Calculated properties

When SnSbAs2 [R3m] is calculated with rVV10, the formation enthalpy is 0.1 eV per atom.